Calculated properties

* CH adlayer on the Ni/Si-terminated NiSi(111) surface, 1.16 nm² cell: r²SCAN+rVV10//rev-vdW-DF2 (remark: not checked against measurements; the surface itself rearranges; lies above a mixture of thinner and denser layers in rev-vdW-DF2) adsorbate formation energy averaged over the layer, 8.6 nm⁻², with chemical potentials set by CH4(g) and H2(g) 1.33 eV
* gas-phase C2H3 fragmentation yielding CH2 and CH, parent molecule: vinyl radical: CCSD(T)//ωB97X-D3(BJ) (remark: not checked against measurements) bond strength (BDE, 0 K) 6.99 eV
* Re3P4 [C2/m], r2SCAN structure, axes b < c < a: HSE06 + Boltzmann transport with a constant relaxation time (remark: the same calculation in r2SCAN missed its lab check on Hall coefficients for a constant mean free path; the mean Hall coefficient's sign depends on the scattering that is assumed; so anisotropic that a polycrystal's value can lie far from the mean) ordinary Hall coefficient R_0 in the weak-field limit at 295 K, averaged over directions (negative for electron-like carriers) 0.961 ×10⁻¹⁰ m³/C
* SiOCN glass (H atomic fraction 11%, model stoichiometry Si40O40N18C10H14), one HCl molecule, at one cell's lowest site, centred 2.79 Å from the nearest atom of the undisturbed glass, closest contact H to O 1.88 Å, at rest: r²SCAN+rVV10 (remark: the glass is a bond-switching model; for the intact gas, which may also react with the glass) net charge of the molecule from Bader analysis -0.02 e, bond length r of the molecule 1.302 Å, maximum host-atom displacement 0.07 Å, strain energy E_strain of the host glass 0.03 eV
* clean Si(111)-2×2 with adatoms, band of the antisymmetric deformation of SiH3 bonded to Si (2 modes per cell) at the reacting site after the step SiH4(g) → SiH3* + H* (at an adatom and the nearest rest atom (bare Si and bare Si)), 1.5 nm² cell: PBEsol (remark: not checked against measurements; the product may have lower forms; rough, from few k-points) in-plane infrared intensity I_x + I_y per cell 150 km/mol
* WOCl4 on the bare p(2×2)-reconstructed Ge(100) surface with buckled dimers, coverage 0.78 per nm², intact: HSE06-D3//r²SCAN+rVV10 (remark: the same calculation in r2SCAN+rVV10 missed its lab check; at best metastable, as a reacted form is lower in r2SCAN+rVV10) adsorption energy E_ads (negative = exothermic) -1.89 eV
* amorphous HfO2 with 6.7 OH per nm², C atom (in C5HF6O2; bonded to 3 F and C; one of 2 alike) of reacted hexafluoroacetylacetone (enol) (split into C5HF6O2 (on Hf) and H (on O)), coverage 0.84 per nm²: r²SCAN on r²SCAN+rVV10 geometries (remark: one small patch, and a learned potential made the glass; other products may be lower) ground-state q_Bader(C) 1.84 e, final-state partial charge on C from Bader analysis, including the charge of the core hole 0.91 e, extra electrons in the adsorbate's Bader volumes with the core hole relative to the ground state (overestimate of charge transfer) 0.10, max–min spread in initial-state C 1s chemical shifts among like atoms 0.32 eV
* RhAl [Pm-3m], F_i, under 1 bar each of HF and H2, if no compound forms: r²SCAN+rVV10 on rescaled r²SCAN geometries (remark: not checked against measurements) log10 of the equilibrium concentration of dissolved F in atoms per host atom at 100 °C -53.2, log10 of the equilibrium concentration of dissolved F in atoms per host atom at 400 °C -31.5, log10 of the equilibrium concentration of dissolved F in atoms per host atom at 800 °C -21.3
* wurtzite Al0.67Sc0.33N with 8.33% La on the cation sublattice, (0001) film at -3% biaxial strain, one quasi-random Al28Sc16La4N48 cell: PBEsol (remark: not checked against measurements) open-circuit longitudinal sound velocity along the c axis 8.21 km s⁻¹
* gaseous SiMe2(OtBu), name: (tert-butoxo)dimethylsilicon: binary-encounter-Bethe (BEB) theory on Hartree-Fock orbitals with an ωB97M-V threshold (remark: not checked against measurements) electron-impact ionisation rate coefficient for Maxwellian electrons at kT = 2 eV 7.8e-16 m³/s, electron-impact ionisation rate coefficient for Maxwellian electrons at kT = 3 eV 4.5e-15 m³/s, electron-impact ionisation rate coefficient for Maxwellian electrons at kT = 5 eV 2.6e-14 m³/s, electron-impact ionisation rate coefficient for Maxwellian electrons at kT = 10 eV 1.4e-13 m³/s
* reaction Ru(EtCp)(dmpd)* → Ru(dmpd)* + (EtCp)* on Ru(0001) precovered with 1.3 (EtCp) per nm², 1.59 nm² cell, dmpd: 2,4-dimethylpentadienyl: rev-vdW-DF2 (remark: this method missed its lab check on clean surfaces' barriers; any barrier to entering the layer is left out; DFT didn't follow the whole path; the saddle is mainly another motion than the bond's breaking) apparent activation barrier, referenced to the gas-phase reactant -0.03 eV
* H-covered GaN(0001), reaction H(g) + H* → H2(g) (abstraction by a radical) at a surface Ga atom, H on three top atoms in four, 1.05 nm² cell: RPBE//r²SCAN+rVV10 (remark: not checked against measurements) net reaction energy including product desorption, from separated reactants to separated products -1.25 eV, reaction energy from separated reactants to adsorbed products, before desorption -1.21 eV, desorption energy of the gaseous product -0.04 eV
* V_O with added N near the a-HfO2/a-InGa3Zn2O8 interface, 2.5 Å into the amorphous InGa3Zn2O8 from interface 1: TASK (remark: one site in one model; includes a wider rearrangement of the stack; its depth differs with its charge; the same calculation in HSE06 missed its lab check) (+4/+1) charge transition level above the a-InGa3Zn2O8 VBM 1.40 eV, (+4/0) charge transition level above the a-InGa3Zn2O8 VBM 1.34 eV
* gas-phase protolysis Rh(cod)Cp + N2H4 → Rh(NH2NH)(cod) + CpH, cod: 1,5-cyclooctadiene: transition-state theory with Eckart tunneling on r²SCAN-D4//ωB97X-D3(BJ) (remark: the same calculation in ωB97M-V missed its lab check on rates) log₁₀ of the rate coefficient in cm³ molecule⁻¹ s⁻¹ at 100 °C in the high-pressure limit -28.6, log₁₀ of the rate coefficient in cm³ molecule⁻¹ s⁻¹ at 200 °C in the high-pressure limit -25.7, log₁₀ of the rate coefficient in cm³ molecule⁻¹ s⁻¹ at 300 °C in the high-pressure limit -23.7, log₁₀ of the rate coefficient in cm³ molecule⁻¹ s⁻¹ at 400 °C in the high-pressure limit -22.4
* Si(nPr)(OMe)3 adsorbed on amorphous Si3N4 with 4.3 NH2 and 4.3 NH per nm², coverage 0.43 per nm², intact: ωB97M-V//r²SCAN+rVV10 (remark: not checked against measurements; one small patch, and a learned potential made the glass; the surface is metastable, as it has a lower form) adsorption energy E_ads (negative = exothermic) -0.97 eV
* reaction Ir(acac)(CO)* → Ir(CO)* + acac* on Si-terminated IrSi(011) (axes b < a < c), acac: acetylacetonate: rev-vdW-DF2 (remark: the barrier may be far too high, as the path may not begin at the reactant's lowest pose) r(Ir···C) of the scissile bond in the transition structure 2.76 Å, imaginary frequency of the transition state (magnitude, rigid slab) 150 1/cm, net charge on the adsorbate at the saddle point (Bader partitioning) -1.57 e, ΔE_ZPE‡ for the forward reaction -0.07 eV